Simulation summary

r2SCAN ΔSCF on HSE06 geometries predicts that a Si atom (bonded to 3 O at 1.62 to 1.64 Å and 1 Si at 2.43 Å; 5.8 Å from the defect's centre; 1.4 Å into the amorphous SiO2 from the interface) at a regular Si-Si bond with added H (charge +1; 1.1 Å into the Si from the interface) in a stack of SiO2/Si(001) (model 3) (remark: atoms' shifts narrowly missed their lab check; one small model of the interface; the named bond stays whole, and another breaks; the frozen core made Si's shifts 12% too large in test molecules) has a Si 2p BE shift vs. the same atom without the defect of 0.20 eV.